DFT results

| formula | symmetry | case | functional | remark | ΔEf [eV] |
|---|---|---|---|---|---|
| Ti3WMo2B4 | Amm2 | neutral B vacancy (site 1 of 3), 30-atom cell, from the pure elements | AM05 | doubtful: it includes the strain energy of another functional's geometry | 2.99 |
| MgZn3SeTe3 | Cm | neutral Zn vacancy (next to 4 Te), 32-atom cell, from the pure elements | PBEsol | - | 2.28 |
| TaSn2S2Se4 | P3m1, No. 156 | Vac_Ta (q = 0), vs. pure elements, 36 atoms/cell | rVV10 | - | 2.34 |
| CuInHf2O6 | R3, No. 146 | Vac_In (q = 0), vs. pure elements, 40 atoms/cell | r²SCAN+D3(BJ) | doubtful | 3.21 |
| ordered ZrSnS1.5Se2.5 | P3m1, No. 156 | Vac_Se (q = 0) (site 5 of 5), vs. pure elements, 36 atoms/cell | rVV10 | doubtful | 3.00 |
| Mg7NiO8 | P4/mmm, No. 123 | Vac_O (q = 0) (site 3 of 4), vs. pure elements, 32 atoms/cell | HSE06 | doubtful: it includes the strain energy of another functional's geometry | 7.10 |
| Ti2Al | P-62m | neutral Ti-on-Al antisite, 36-atom cell, Al-rich | r²SCAN+D3(BJ) | - | 1.02 |
| CsFeMo2O8 | P-3 | neutral Cu interstitial, 36-atom cell, from the pure elements | optPBE-vdW | not the ground state; doubtful: it includes the strain energy of another functional's geometry | 0.55 |
| MnSnSb2O8 | Cmmm, No. 65 | Vac_O (q = 0) (next to 1 Mn, 1 Sb and 1 Sn), vs. pure elements, 24 atoms/cell | OFR2 | not the ground state; doubtful: it includes the strain energy of another functional's geometry | 3.25 |
| ordered Sn0.25Si0.75O2 | C2, No. 5 | Vac_O (q = 0) (site 3 of 4), vs. pure elements, 24 atoms/cell | SevenNet-0+D3(BJ) (machine-learned potential) | - | 4.09 |
| In4Al3As4Sb3 | Imm2, No. 44 | Vac_As (q = 0) (site 3 of 4), vs. pure elements, 28 atoms/cell | PBEsol | doubtful | 2.05 |
| SrRuCoO6 | P312 | neutral O vacancy, 27-atom cell, from the pure elements | AM05 | doubtful: it includes the strain energy of another functional's geometry | 2.28 |
| ScInAl | P-6m2, No. 187 | In_Sc (q = 0), vs. pure elements, 36 atoms/cell | PBEsol | - | 1.92 |
| CaMn2NAs | Cmcm, No. 63 | Mn_As (q = 0), vs. pure elements, 30 atoms/cell | GAM | doubtful: it includes the strain energy of another functional's geometry | 3.42 |
| mercuric selenide | - | Vac_Se (q = 0) in a sheet, 32-atom host supercell, Hg-rich regime | PBEsol | - | 0.73 |
| Pd2InO4 | I41/a, No. 88 | Vac_Pd (q = 0), vs. pure elements, 28 atoms/cell | mBEEF | doubtful: it includes the strain energy of another functional's geometry | 4.37 |